Within a collision-limit estimate on ωB97M-V//PBE0-D3(BJ), the gas-phase reaction SiF3(OAc) → SiF3 + OAc (remark: not checked against measurements) is found to have a maximum possible log10 k∞ at 200 °C, k∞ in s⁻¹ of -39.2, a maximum possible log10 k∞ at 300 °C, k∞ in s⁻¹ of -28.9 and a maximum possible log10 k∞ at 400 °C, k∞ in s⁻¹ of -21.7.

Within a collision-limit estimate on PBE0-D3(BJ), the gas-phase reaction SnCl3(NMe2) → SnCl2(NMe2) + Cl (remark: not checked against measurements) is found to have a maximum possible log10 k∞ at 200 °C, k∞ in s⁻¹ of -17.0, a maximum possible log10 k∞ at 300 °C, k∞ in s⁻¹ of -11.0 and a maximum possible log10 k∞ at 400 °C, k∞ in s⁻¹ of -6.7.

the gas-phase reaction [ZnMe(SH)]2 → 2 ZnMe(SH) was studied in a collision-limit estimate on PBE0-D3(BJ) (remark: not checked against measurements), where its maximum possible log10 k∞ at 200 °C, k∞ in s⁻¹ equals 9.5, its maximum possible log10 k∞ at 300 °C, k∞ in s⁻¹ equals 11.0 and its maximum possible log10 k∞ at 400 °C, k∞ in s⁻¹ equals 12.1.

the gas-phase reaction SbH2(nPr) → SbH2 + nPr was studied in a collision-limit estimate on PBE0-D3(BJ) (remark: not checked against measurements), where its maximum possible log10 k∞ at 200 °C, k∞ in s⁻¹ equals -5.4, its maximum possible log10 k∞ at 300 °C, k∞ in s⁻¹ equals -1.1 and its maximum possible log10 k∞ at 400 °C, k∞ in s⁻¹ equals 1.8.

the gas-phase reaction AlEt3(PH3) → AlEt3 + PH3 was studied in a collision-limit estimate on PBE0-D3(BJ) (remark: not checked against measurements), where its maximum possible log10 k∞ at 200 °C, k∞ in s⁻¹ equals 11.4, its maximum possible log10 k∞ at 300 °C, k∞ in s⁻¹ equals 12.4 and its maximum possible log10 k∞ at 400 °C, k∞ in s⁻¹ equals 13.1.

Within a collision-limit estimate on r2SCAN-D4//PBE0-D3(BJ), the gas-phase reaction MoMe6 → MoMe5 + Me (remark: not checked against measurements) is found to have a maximum possible log10 k∞ at 200 °C, k∞ in s⁻¹ of 10.3, a maximum possible log10 k∞ at 300 °C, k∞ in s⁻¹ of 11.9 and a maximum possible log10 k∞ at 400 °C, k∞ in s⁻¹ of 13.1.

the gas-phase reaction GeCl → Ge + Cl was studied in a collision-limit estimate on r2SCAN-D4//PBE0-D3(BJ) (remark: not checked against measurements), where its maximum possible log10 k∞ at 200 °C, k∞ in s⁻¹ equals -29.6, its maximum possible log10 k∞ at 300 °C, k∞ in s⁻¹ equals -21.9 and its maximum possible log10 k∞ at 400 °C, k∞ in s⁻¹ equals -16.5.

Within a collision-limit estimate on PBE0-D3(BJ), the gas-phase reaction W(NtBu)2(NH2)2 → W(NtBu)2(NH2) + NH2 (remark: not checked against measurements) is found to have a maximum possible log10 k∞ at 200 °C, k∞ in s⁻¹ of -24.6, a maximum possible log10 k∞ at 300 °C, k∞ in s⁻¹ of -17.1 and a maximum possible log10 k∞ at 400 °C, k∞ in s⁻¹ of -11.8.

Within a collision-limit estimate on ωB97M(2)//PBE0-D3(BJ), the gas-phase reaction [AlMe2I]2 → 2 AlMe2I (remark: not checked against measurements) is found to have a maximum possible log10 k∞ at 200 °C, k∞ in s⁻¹ of 7.3, a maximum possible log10 k∞ at 300 °C, k∞ in s⁻¹ of 9.4 and a maximum possible log10 k∞ at 400 °C, k∞ in s⁻¹ of 10.8.

Within a collision-limit estimate on ωB97M-V//PBE0-D3(BJ), the gas-phase reaction Fe(CO)4 → Fe(CO)3 + CO (remark: not checked against measurements; unsure, as CCSD(T) disagrees; a ground state's spin is unsure) is found to have a maximum possible log10 k∞ at 200 °C, k∞ in s⁻¹ of 4.5, a maximum possible log10 k∞ at 300 °C, k∞ in s⁻¹ of 6.9 and a maximum possible log10 k∞ at 400 °C, k∞ in s⁻¹ of 8.5.

Within a collision-limit estimate on ωB97M-V//PBE0-D3(BJ), the gas-phase reaction Ru(allyl)2(CO)2 → Ru(allyl)2(CO) + CO (remark: not checked against measurements) is found to have a maximum possible log10 k∞ at 200 °C, k∞ in s⁻¹ of 1.7, a maximum possible log10 k∞ at 300 °C, k∞ in s⁻¹ of 4.6 and a maximum possible log10 k∞ at 400 °C, k∞ in s⁻¹ of 6.6.

Within a collision-limit estimate on PBE0-D3(BJ), the gas-phase reaction LaF2 → LaF + F (remark: not checked against measurements) is found to have a maximum possible log10 k∞ at 200 °C, k∞ in s⁻¹ of -55.4, a maximum possible log10 k∞ at 300 °C, k∞ in s⁻¹ of -43.1 and a maximum possible log10 k∞ at 400 °C, k∞ in s⁻¹ of -34.4.